Calculated properties

Q: What does PBE give for Na₆SbBi (P6̄m2) (ε_[11̄00] = +1%, uniaxial)?
A: The energy relative to the unstrained cell is 0.272 meV/atom and the uniaxial stress, positive in tension is 0.285 GPa.

Task: estimate the PET-OMat-S+D3(BJ) (machine-learned potential) result for V₂ScK₂CsO₈ (P3̄m1) (ε_[112̄0] = -2%, uniaxial).
Answer: energy relative to the unstrained cell 2.228 meV/atom and uniaxial stress, positive in tension -2.227 GPa

Task: estimate the PET-OMat-S (machine-learned potential) result for GeSc₂TeS₃ (Imm2) (+3.6% (001) biaxial strain).
Answer: energy relative to the unstrained cell 21.70 meV/atom and mean in-plane stress, positive in tension 3.892 GPa

Q: What does PBE give for ReMoS₂Te₂ (Imm2) (+1.5% (001) biaxial strain)?
A: The energy relative to the unstrained cell is 2.425 meV/atom and the mean in-plane stress, positive in tension is 0.953 GPa.